First-principles data

CH3C(CH)O/Ru(0001) by rev-vdW-DF2 => shortest C–Ru bond length between adsorbate and surface 2.13 Å, shortest O–Ru bond length between adsorbate and surface 2.08 Å, longest C-H bond length in the adsorbate 1.11 Å, maximum C-C bond length within the adsorbate 1.50 Å, C-O bond length of the adsorbed species 1.28 Å